First-principles data

formula & space group & theory & net spin moment [μ_B/atom] \\
\hline
C$_{20}$H$_{14}$MnS$_{10}$ & P$\bar{1}$, No. 2 & r²SCAN+rVV10 & 0.1 \\
MnPd2Al4 & R-3m & HISS & 0.6 \\